Simulation summary

Crystal  Method  Remark  Result
Re adatom on W(211)  DFT-PBEsol  -  distance to the nearest W atom (at its lowest site) 2.38 Å; height above the clean surface's outermost atom (at its lowest site) 1.06 Å; Bader charge (at its lowest site) -0.58 e; magnitude of its Hirshfeld spin moment (at its lowest site) 0.00 μB
single Mo adatom atop a coherently strained W monolayer on Mo(110)  r²SCAN+rVV10  the added element's arrangement is assumed  distance to the nearest W atom (at its lowest site) 2.45 Å; height above the clean surface's outermost atom (at its lowest site) 1.84 Å; Bader charge (at its lowest site) -0.08 e; magnitude of its Hirshfeld spin moment (at its lowest site) 0.00 μB
single Ru adatom atop a coherently strained W monolayer on Ru(0001)  r²SCAN+rVV10  the added element's arrangement is assumed  distance to the nearest W atom (at the easiest hop's saddle) 2.37 Å; height above the clean surface's outermost atom (at the easiest hop's saddle) 1.84 Å; Bader charge (at the easiest hop's saddle) -0.55 e; magnitude of its Hirshfeld spin moment (at the easiest hop's saddle) 0.00 μB
Ir/Ir(111), single adatom at a B-type step with alternating Ir and W edge atoms  r²SCAN+rVV10  the added element's arrangement is assumed  distance to the nearest W atom (at the step's foot) 2.43 Å; Bader charge (at the step's foot) -0.32 e; magnitude of its Hirshfeld spin moment (at the step's foot) 0.03 μB